DFT results

| Formula | Space group | Method | E_form [eV atom⁻¹] |
|---|---|---|---|
| Ba2NiP2 | C2/m | r2SCAN+rVV10 | -1.0 |